crystal & space group & system & theory & remark & result \\
\hline
gaseous C2H2 & - & name: acetylene & r²SCAN-D4//ωB97X-D3(BJ) & - & adiabatic ionization potential 11.11 eV \\
single Mo atom on free-standing monolayer 1H-TaS2 with one S of the top layer substituted by O & - & - & RPBE on rev-vdW-DF2 geometries & not checked against measurements; from below, a trap on the path costs more to leave & top-to-bottom penetration barrier (Eb) from the as-landed adsorbed state 2.36 eV; crossing barrier from the lower face to the upper face, with the landed adatom as initial state 2.25 eV \\
4H-SiC & P63mc & interstitial H next to interstitial O, 4H polytype, charge 0, spin 1/2, about C1 symmetry, nucleus: C with 4 Si at 1.87 to 1.90 Å, 4.57 Å from the atom with the most spin & HSE06 & this charge is never the stable one & smallest-magnitude principal component of the carbon-13 HFC tensor 22.7 MHz; middle principal component of the carbon-13 HFC tensor (ordered by magnitude) 22.8 MHz; ¹³C hyperfine principal value Azz (largest in magnitude) 26.3 MHz; core-polarization contribution to the ¹³C isotropic hyperfine coupling constant -0.70 MHz \\
a-In-Ga-O (cation ratio In:Ga = 1:1) & - & O atom (bonded to 3 In and 1 Ga; 3.62 Å from the defect) at an O vacancy holding two H (charge +2; as one H on metal and a hydroxyl; the missing O was bonded to 2 In and 1 Ga; nearest metals Ga at 1.9 Å, In at 2.3 Å, In at 2.3 Å, Ga at 3.6 Å and In at 3.7 Å) & HSE06 on r²SCAN geometries & such values missed their lab check; a learned potential made the glass & electric quadrupole coupling constant C_Q of the O-17 nucleus 2.39 MHz \\